{"formula": "free pair of neutral zirconium and ruthenium atoms", "case": "lowest state found, V(r)/(Z_1Z_2e²/4πε_0r)", "xc": "scalar-relativistic r2SCAN", "remark": "not checked against measurements; r2SCAN's free Zr atom has a configuration that isn't the lowest in CCSD(T)", "screening function (1.6 Å apart)": 3.44e-05, "screening function (1.8 Å apart)": -0.000327, "screening function (2 Å apart)": -0.000430}
{"formula": "free pair of neutral rubidium and thallium atoms", "case": "lowest state found, V(r)/(Z_1Z_2e²/4πε_0r)", "xc": "scalar-relativistic r2SCAN", "remark": "not checked against measurements; lacks spin-orbit coupling, which matters here", "screening function (1.1 Å apart)": 0.00446, "screening function (1.2 Å apart)": 0.00325, "screening function (1.3 Å apart)": 0.00239, "screening function (1.4 Å apart)": 0.00177, "screening function (1.5 Å apart)": 0.00132, "screening function (1.6 Å apart)": 0.000993}
{"formula": "an isolated pair of neutral Li and Mg atoms", "case": "lowest electronic state found, the interaction energy over the bare nuclei's repulsion", "xc": "scalar-relativistic r2SCAN", "remark": "not checked against measurements", "screening function (0.25 Å apart)": 0.283, "screening function (0.3 Å apart)": 0.239, "screening function (0.35 Å apart)": 0.209, "screening function (0.4 Å apart)": 0.184, "screening function (0.45 Å apart)": 0.160, "screening function (0.5 Å apart)": 0.138}
{"formula": "free pair of neutral zirconium and tantalum atoms", "case": "lowest state found, V(r)/(Z_1Z_2e²/4πε_0r)", "xc": "scalar-relativistic r2SCAN", "remark": "not checked against measurements; r2SCAN's free Zr atom has a configuration that isn't the lowest in CCSD(T); lacks spin-orbit coupling, which matters here", "screening function (1.1 Å apart)": 0.00348, "screening function (1.2 Å apart)": 0.00234, "screening function (1.3 Å apart)": 0.00154, "screening function (1.4 Å apart)": 0.000975, "screening function (1.5 Å apart)": 0.000581, "screening function (1.6 Å apart)": 0.000313}
{"formula": "an isolated pair of neutral Si and Sb atoms", "case": "lowest electronic state found, the interaction energy over the bare nuclei's repulsion", "xc": "scalar-relativistic r2SCAN", "remark": "not checked against measurements", "screening function (0.7 Å apart)": 0.0330, "screening function (0.8 Å apart)": 0.0229, "screening function (0.9 Å apart)": 0.0159, "screening function (1 Å apart)": 0.0113, "screening function (1.1 Å apart)": 0.00819, "screening function (1.2 Å apart)": 0.00598}
{"formula": "free pair of neutral copper and lead atoms", "case": "lowest state found, V(r)/(Z_1Z_2e²/4πε_0r)", "xc": "scalar-relativistic r2SCAN", "remark": "not checked against measurements", "screening function (0.8 Å apart)": 0.0119, "screening function (0.9 Å apart)": 0.00826}
{"formula": "free pair of neutral copper and technetium atoms", "case": "lowest state found, V(r)/(Z_1Z_2e²/4πε_0r)", "xc": "scalar-relativistic r2SCAN", "remark": "not checked against measurements", "screening function (0.7 Å apart)": 0.0219, "screening function (0.8 Å apart)": 0.0144}
{"formula": "free pair of neutral gallium and molybdenum atoms", "case": "lowest state found, V(r)/(Z_1Z_2e²/4πε_0r)", "xc": "scalar-relativistic r2SCAN", "remark": "not checked against measurements", "screening function (0.7 Å apart)": 0.0224, "screening function (0.8 Å apart)": 0.0152, "screening function (0.9 Å apart)": 0.0107, "screening function (1 Å apart)": 0.00760, "screening function (1.1 Å apart)": 0.00540, "screening function (1.2 Å apart)": 0.00383}
{"formula": "free pair of neutral chlorine and argon atoms", "case": "lowest state found, V(r)/(Z_1Z_2e²/4πε_0r)", "xc": "scalar-relativistic r2SCAN", "remark": "not checked against measurements", "screening function (1.6 Å apart)": 0.00329, "screening function (1.8 Å apart)": 0.00181, "screening function (2 Å apart)": 0.000933, "screening function (2.2 Å apart)": 0.000439, "screening function (2.4 Å apart)": 0.000181, "screening function (2.6 Å apart)": 5.54e-05}
{"formula": "free pair of neutral magnesium and zirconium atoms", "case": "lowest state found, V(r)/(Z_1Z_2e²/4πε_0r)", "xc": "scalar-relativistic r2SCAN", "remark": "not checked against measurements; r2SCAN's free Zr atom has a configuration that isn't the lowest in CCSD(T)", "screening function (1.5 Å apart)": 0.00326, "screening function (1.6 Å apart)": 0.00248, "screening function (1.8 Å apart)": 0.00144, "screening function (2 Å apart)": 0.000752, "screening function (2.2 Å apart)": 0.000320, "screening function (2.4 Å apart)": 4.09e-05}
{"formula": "free pair of neutral silver and platinum atoms", "case": "lowest state found, V(r)/(Z_1Z_2e²/4πε_0r)", "xc": "scalar-relativistic r2SCAN", "remark": "not checked against measurements", "screening function (0.4 Å apart)": 0.0617, "screening function (0.45 Å apart)": 0.0482, "screening function (0.5 Å apart)": 0.0383, "screening function (0.6 Å apart)": 0.0252, "screening function (0.7 Å apart)": 0.0168, "screening function (0.8 Å apart)": 0.0112}
{"formula": "free pair of neutral zinc and bromine atoms", "case": "lowest state found, V(r)/(Z_1Z_2e²/4πε_0r)", "xc": "scalar-relativistic r2SCAN", "remark": "not checked against measurements", "screening function (0.6 Å apart)": 0.0371, "screening function (0.7 Å apart)": 0.0251, "screening function (0.8 Å apart)": 0.0161, "screening function (0.9 Å apart)": 0.0106, "screening function (1 Å apart)": 0.00719, "screening function (1.1 Å apart)": 0.00496}
{"formula": "an isolated pair of neutral Be and Si atoms", "case": "lowest electronic state found, the interaction energy over the bare nuclei's repulsion", "xc": "scalar-relativistic r2SCAN", "remark": "not checked against measurements", "screening function (0.05 Å apart)": 0.714, "screening function (0.07 Å apart)": 0.639, "screening function (0.1 Å apart)": 0.545, "screening function (0.125 Å apart)": 0.479, "screening function (0.15 Å apart)": 0.424, "screening function (0.2 Å apart)": 0.343}
{"formula": "free pair of neutral phosphorus and tungsten atoms", "case": "lowest state found, V(r)/(Z_1Z_2e²/4πε_0r)", "xc": "scalar-relativistic r2SCAN", "remark": "not checked against measurements; lacks spin-orbit coupling, which matters here", "screening function (0.9 Å apart)": 0.0109, "screening function (1 Å apart)": 0.00757, "screening function (1.1 Å apart)": 0.00527, "screening function (1.2 Å apart)": 0.00367, "screening function (1.3 Å apart)": 0.00248, "screening function (1.4 Å apart)": 0.00160}
{"formula": "free pair of neutral xenon and rhenium atoms", "case": "lowest state found, V(r)/(Z_1Z_2e²/4πε_0r)", "xc": "scalar-relativistic r2SCAN", "remark": "not checked against measurements; lacks spin-orbit coupling, which matters here", "screening function (3.25 Å apart)": 8.56e-06, "screening function (3.5 Å apart)": 4.48e-06, "screening function (3.75 Å apart)": 2.05e-06}
{"formula": "free pair of neutral lithium and selenium atoms", "case": "lowest state found, V(r)/(Z_1Z_2e²/4πε_0r)", "xc": "scalar-relativistic r2SCAN", "remark": "not checked against measurements", "screening function (0.35 Å apart)": 0.144, "screening function (0.4 Å apart)": 0.121, "screening function (0.45 Å apart)": 0.101, "screening function (0.5 Å apart)": 0.0847, "screening function (0.6 Å apart)": 0.0582, "screening function (0.7 Å apart)": 0.0403}